Computed values

r2SCAN+D4 predicts that ZnMoTeO₆ (P2₁2₁2) has a density of 5.38 g/cm³ and an energy above competing phases of 7 meV/atom. In the lab, ZnMoTeO6 (P21212) shows a density of 5.3 g/cm³ (orthorhombic, directly measured, not from cell).

r2SCAN predicts that KV₂O₅ (C2/m) has a volume of 15.1 Å³/atom.

r2SCAN+rVV10 predicts that Ca₃C₁₆I₂ (R3̄m) has a shear modulus of 64 GPa and a Young's modulus of 150 GPa.

HSE06 gives Ba₄Sr₃O₂(O₂)₅ (I4/mmm) a computed least direct gap of 3.70 eV, a computed band gap with spin-orbit coupling of 3.68 eV, a density of 5.35 g/cm³ and an energy above competing phases of 34 meV/atom.